Simulation summary

When AgNiRhCl6 (P-31m) (on the lattice of KNiRhCl6) is calculated with r2SCAN+rVV10, the average distance from each atom to its closest neighbor is 2.384 Å and the average distance from the Ag site to its 3 nearest neighbors is 2.430 Å.

We ran r²SCAN on a sheet of CdCl2 and found that its average distance from each atom to its closest neighbor is 2.651 Å, its thickness between the outermost atoms is 2.888 Å, its a is 3.850 Å and its average distance from the Cl site to its 3 nearest neighbors is 2.651 Å.

We ran GGA-PBEsol on intermetallic Mo3V2 (P4/mmm) (using the Mo3Cr2 cell parameters) and found that its average distance from each atom to its closest neighbor is 2.604 Å and its average distance from the V site to its 8 nearest neighbors is 2.601 Å.

When GeI2O2Sn (P4mm) (using the GeSnO2Br2 cell parameters) is calculated with r2SCAN+rVV10, the average distance from each atom to its closest neighbor is 2.452 Å and the avg. 1NN shell distance (I site) is 3.384 Å.

When Al3As3Ga4N4 (Imm2) (using the Al3Ga4N4P3 cell parameters) is calculated with r²SCAN, the average distance from each atom to its closest neighbor is 2.079 Å and the average distance from the As site to its 4 nearest neighbors is 2.321 Å.

When hexagonal lanthanum oxide (under +3.6% shear between [0001] and [1-100]) is calculated with HSE, the average distance from each atom to its closest neighbor is 2.422 Å, the smallest first-neighbour distance of lanthanum is 2.354 Å and the maximum first-shell bond length around lanthanum is 2.792 Å.

We ran r²SCAN on Cr2Co (Fd-3m) (on the lattice of Cr2Ru) and found that its average distance from each atom to its closest neighbor is 2.470 Å and its average distance from the Co site to its 16 nearest neighbors is 2.769 Å.

We ran HSE on AlIn2GaP3Sb (Pm) (+1.6% biaxial strain in the (001) plane, other dimensions held) and found that its average distance from each atom to its closest neighbor is 2.469 Å, its smallest first-neighbour distance of phosphorus is 2.384 Å and its maximum first-shell bond length around phosphorus is 2.681 Å.

When a 2D sheet of AsCrS4 is calculated with GGA-PBEsol, the average distance from each atom to its closest neighbor is 2.325 Å, the thickness between the outermost atoms is 2.731 Å, the a is 6.585 Å, the b-axis lattice constant is 11.96 Å and the average distance from the As site to its 4 nearest neighbors is 2.396 Å.

We ran r²SCAN on HfCrRuAl (F-43m) (+2.4% biaxial strain in the (111) plane, other dimensions held) and found that its average distance from each atom to its closest neighbor is 2.711 Å, its smallest first-neighbour distance of ruthenium is 2.702 Å and its maximum first-shell bond length around ruthenium is 2.782 Å.

When Bi2Sb2Se3 (R-3m) (using the Bi2Sb2S3 cell parameters) is calculated with rev-vdW-DF2, the average distance from each atom to its closest neighbor is 2.892 Å and the avg. 1NN shell distance (Se site) is 2.948 Å.

When intermetallic Cu5Sn (Cmmm) (using the Ni5Sn cell parameters) is calculated with GGA-PBEsol, the average distance from each atom to its closest neighbor is 2.482 Å and the average distance from the Cu site to its 12 nearest neighbors is 2.545 Å.

We ran r²SCAN on C2Ge7Sn (I-4m2) (+1.5% [100] uniaxial strain, lateral dimensions fixed) and found that its average distance from each atom to its closest neighbor is 2.267 Å, its smallest first-neighbour distance of germanium is 2.134 Å and its maximum first-shell bond length around germanium is 2.407 Å.

When LaN2OTa (Fmmm) (under biaxial strain of +1.5% in the (100) plane, other dimensions fixed) is calculated with HSE, the average distance from each atom to its closest neighbor is 2.157 Å, the smallest first-neighbour distance of oxygen is 2.031 Å and the maximum first-shell bond length around oxygen is 2.031 Å.

When Ca4RuO6 (calcium ruthenium oxide) (R-3c) (-2.4% [0001] uniaxial strain, lateral dimensions fixed) is calculated with r²SCAN, the average distance from each atom to its closest neighbor is 2.131 Å, the smallest first-neighbour distance of oxygen is 2.008 Å and the maximum first-shell bond length around oxygen is 2.008 Å.

When Ge2Sb2Se5 (Cm) (+1.5% [100] uniaxial strain, lateral dimensions fixed) is calculated with r²SCAN (remark: doubtful: the cells may differ in a second way, such as a distortion that only some of them made, so their differences needn't come from the stated change), the average distance from each atom to its closest neighbor is 2.610 Å, the smallest first-neighbour distance of antimony is 2.609 Å and the maximum first-shell bond length around antimony is 3.220 Å.

We ran r²SCAN on intermetallic Hf3Ru (Pm-3n) (using the Nb3Ru cell parameters) and found that its average distance from each atom to its closest neighbor is 2.646 Å and its average distance from the Hf site to its 14 nearest neighbors is 2.986 Å.

We ran HSE on C3Ge2InNSi (Pm) (using the GaSiGe2C3N cell parameters) and found that its average distance from each atom to its closest neighbor is 1.883 Å and its average distance from the In site to its 4 nearest neighbors is 2.095 Å.

We ran HSE on Al3AsInP3 (P3m1) (using the GaAl3P3As cell parameters) and found that its average distance from each atom to its closest neighbor is 2.358 Å and its average distance from the In site to its 4 nearest neighbors is 2.461 Å.

We ran r²SCAN on intermetallic MgAu2Ga (P63/mmc) (under biaxial strain of +1.5% in the (11-20) plane, other dimensions fixed) and found that its average distance from each atom to its closest neighbor is 2.723 Å, its smallest first-neighbour distance of gallium is 2.662 Å and its maximum first-shell bond length around gallium is 2.686 Å.

When Ta8W (I4/mmm) (+5.4% shear strain between [100] and [001]) is calculated with r²SCAN, the average distance from each atom to its closest neighbor is 2.771 Å, the smallest first-neighbour distance of tantalum is 2.755 Å and the maximum first-shell bond length around tantalum is 3.334 Å.

When Mg2Ag3PdAl4 (P1) (+2.4% uniaxial strain along [100], other dimensions held) is calculated with r²SCAN, the average distance from each atom to its closest neighbor is 2.672 Å, the smallest first-neighbour distance of palladium is 2.529 Å and the maximum first-shell bond length around palladium is 3.102 Å.

When cadmium metagermanate (CdGeO3) (R3c) (using the ZnGeO3 cell parameters) is calculated with r²SCAN, the average distance from each atom to its closest neighbor is 1.909 Å and the average distance from the Cd site to its 3 nearest neighbors is 2.128 Å.

When Ti3ZrC3 (titanium zirconium carbide) (Cmcm) (using the Ti3VC3 cell parameters) is calculated with r²SCAN, the average distance from each atom to its closest neighbor is 2.028 Å and the average distance from the Zr site to its 3 nearest neighbors is 2.137 Å.